## amorphous InGaZnO4, Zn atom (bonded to 5 O; 3.26 Å from the defect) at an O vacancy holding one H (charge +1; as H on metal; the missing O was bonded to 1 In, 1 Ga and 2 Zn; nearest metals Ga at 2.0 Å, Zn at 2.2 Å, Zn at 2.4 Å, In at 3.0 Å and Ga at 3.1 Å)
r²SCAN results
remark: such values missed their lab check; a learned potential made the glass
⁶⁷Zn quadrupolar coupling constant C_Q: 16.1 MHz
quadrupolar asymmetry parameter η_Q: 0.53